formula; system; method; remark; result
amorphous oxide with a metal composition of In:Ga:Zn = 2:1:1; O atom (bonded to 2 In and 1 Ga at 1.91 to 2.14 Å), defect-free, quenched sample 3; HSE06 on r2SCAN geometries; "such values missed their lab check; a learned potential made the glass"; C_Q (e²qQ/h) of ¹⁷O 6.45 MHz
non-crystalline In-Zn oxide of metal composition In:Zn = 2:1; "O atom (bonded to 1 In and 2 Zn; 2.63 Å from the defect) at an O vacancy holding two H (charge 0; as two H on metals; the missing O was bonded to 2 In and 2 Zn; nearest metals In at 2.1 Å, Zn at 2.2 Å, Zn at 2.3 Å, In at 2.3 Å and Zn at 3.3 Å)"; HSE06 on r2SCAN geometries; "such values missed their lab check; a learned potential made the glass"; C_Q (e²qQ/h) of ¹⁷O 4.15 MHz
a-InGaZnO4 (low density, 4.75 g/cc); O atom (bonded to 1 In, 1 Ga and 1 Zn at 1.78 to 2.07 Å), defect-free, quenched sample 3; r2SCAN with semicore states; "such values missed their lab check; a learned potential made the glass; the sign means little, as η is near 1"; C_Q (e²qQ/h) of ¹⁷O 4.75 MHz
amorphous In-Ga-Zn oxide (In:Ga:Zn = 3:1:1); "O atom (bonded to 3 In and 1 Ga; 2.88 Å from the defect) at an O vacancy holding one H (charge -1; as H on metal; the missing O was bonded to 2 In and 2 Zn; nearest metals Ga at 1.6 Å, In at 1.6 Å, Zn at 2.1 Å, Ga at 3.2 Å and Zn at 3.4 Å)"; HSE06 on r2SCAN geometries; "such values missed their lab check; a learned potential made the glass; it may ionize in a larger cell; metals trap two of the electrons, and in HSE06 such forms are almost never as stable as charge +1"; C_Q (e²qQ/h) of ¹⁷O -1.90 MHz
amorphous Ga2O3 (a-Ga2O3); O atom (bonded to 3 Ga at 1.81 to 2.04 Å), defect-free, quenched sample 2; LAK on r2SCAN geometries; "such values missed their lab check; a learned potential made the glass"; C_Q (e²qQ/h) of ¹⁷O 4.61 MHz
non-crystalline In-Ga oxide of metal composition In:Ga = 1:1; "O atom (bonded to 4 In; 2.81 Å from the defect) at an O vacancy holding two H (charge +2; as one H on metal and a hydroxyl; the missing O was bonded to 1 In and 2 Ga; nearest metals Ga at 1.6 Å, In at 2.1 Å, Ga at 2.7 Å, Ga at 3.0 Å and In at 3.2 Å)"; r²SCAN; "such values missed their lab check; a learned potential made the glass"; "C_Q (e²qQ/h) of ¹⁷O 1.78 MHz; quadrupolar asymmetry parameter η_Q 0.06"
non-crystalline In-Ga oxide of metal composition In:Ga = 1:2; "O atom (bonded to 2 In and 2 Ga; 3.15 Å from the defect) at interstitial H (charge -1; as a hydroxyl; nearest metals Ga at 2.3 Å, Ga at 2.5 Å, In at 2.7 Å, Ga at 2.9 Å and In at 3.1 Å)"; LAK on r2SCAN geometries; "such values missed their lab check; a learned potential made the glass; metals trap two of the electrons, and in HSE06 such forms are almost never as stable as charge +1"; C_Q (e²qQ/h) of ¹⁷O 1.55 MHz
amorphous oxide with a metal composition of In:Ga:Zn = 3:1:2; O atom (bonded to 1 In and 3 Zn at 1.97 to 2.17 Å), defect-free, quenched sample 5; r2SCAN with semicore states; "such values missed their lab check; a learned potential made the glass"; C_Q (e²qQ/h) of ¹⁷O 1.73 MHz
amorphous In2O3 (a-In2O3); "O atom (bonded to 3 In; 2.00 Å from the defect) at an O vacancy (charge +2; the missing O was bonded to 4 In; nearest metals In at 2.2 Å, In at 2.4 Å, In at 2.4 Å, In at 2.7 Å and In at 4.0 Å)"; r²SCAN; "such values missed their lab check; a learned potential made the glass"; "C_Q (e²qQ/h) of ¹⁷O 4.10 MHz; quadrupolar asymmetry parameter η_Q 0.33"
amorphous In-Ga oxide (In:Ga = 3:1); "O atom (bonded to 2 In and 1 Ga; 3.41 Å from the defect) at interstitial H (charge -1; as a hydroxyl; nearest metals In at 2.5 Å, In at 2.7 Å, In at 2.7 Å, In at 2.7 Å and In at 2.8 Å)"; LAK on r2SCAN geometries; "such values missed their lab check; a learned potential made the glass; it may ionize in a larger cell; metals trap two of the electrons, and in HSE06 such forms are almost never as stable as charge +1"; C_Q (e²qQ/h) of ¹⁷O 4.00 MHz
amorphous oxide with a metal composition of In:Ga:Zn = 2:2:1; "O atom (bonded to 2 In and 2 Ga; 3.13 Å from the defect) at interstitial H (charge -1; as H on metal; nearest metals In at 1.8 Å, In at 2.1 Å, Ga at 3.3 Å, Zn at 3.4 Å and In at 3.6 Å)"; HSE06 on r2SCAN geometries; "such values missed their lab check; a learned potential made the glass; usually not the lowest form at this charge"; C_Q (e²qQ/h) of ¹⁷O -3.20 MHz
amorphous oxide with a metal composition of In:Ga:Zn = 1:2:1; O atom (bonded to 2 In, 1 Ga and 1 Zn at 2.00 to 2.12 Å), defect-free, quenched sample 2; r²SCAN; "such values missed their lab check; a learned potential made the glass"; "C_Q (e²qQ/h) of ¹⁷O -2.65 MHz; quadrupolar asymmetry parameter η_Q 0.73"
non-crystalline In-Zn oxide of metal composition In:Zn = 5:1; "O atom (neighbours Zn at 2.01 Å (which has 5 O), In at 2.17 Å (5 O), In at 2.23 Å (6 O), In at 2.31 Å (6 O); 3.99 Å from the defect) at interstitial H (charge -1; as H on metal; nearest metals In at 2.0 Å, In at 2.0 Å, In at 2.7 Å, In at 3.1 Å and In at 3.2 Å)"; LAK on r2SCAN geometries; "such values missed their lab check; a learned potential made the glass; usually not the lowest form at this charge; includes a lasting rearrangement of the glass"; "C_Q (e²qQ/h) of ¹⁷O -2.45 MHz; quadrupolar asymmetry parameter η_Q 0.69"
amorphous oxide with a metal composition of In:Ga:Zn = 1:3:2; O atom (bonded to 2 Ga and 1 Zn at 1.84 to 1.93 Å), defect-free, quenched sample 7; HSE06 on r2SCAN geometries; "such values missed their lab check; a learned potential made the glass"; C_Q (e²qQ/h) of ¹⁷O 5.63 MHz
amorphous In-Ga-Zn oxide (In:Ga:Zn = 2:1:2); "O atom (bonded to 2 Ga and 1 Zn; 2.41 Å from the defect) at interstitial H (charge -1; as H on metal; nearest metals Zn at 1.6 Å, Zn at 1.7 Å, Ga at 2.8 Å, Zn at 3.3 Å and Ga at 3.3 Å)"; r²SCAN; "such values missed their lab check; a learned potential made the glass; usually not the lowest form at this charge; the sign means little, as η is near 1"; "C_Q (e²qQ/h) of ¹⁷O -4.62 MHz; quadrupolar asymmetry parameter η_Q 0.98"
amorphous oxide with a metal composition of In:Ga:Zn = 5:1:6; "O atom (bonded to 2 In, 1 Ga and 1 Zn; 2.90 Å from the defect) at an O vacancy holding two H (charge 0; as two H on metals; the missing O was bonded to 3 In; nearest metals In at 2.0 Å, In at 2.4 Å, In at 2.5 Å, In at 2.6 Å and In at 3.1 Å)"; LAK on r2SCAN geometries; "such values missed their lab check; a learned potential made the glass; includes a lasting rearrangement of the glass; the sign means little, as η is near 1"; C_Q (e²qQ/h) of ¹⁷O -1.54 MHz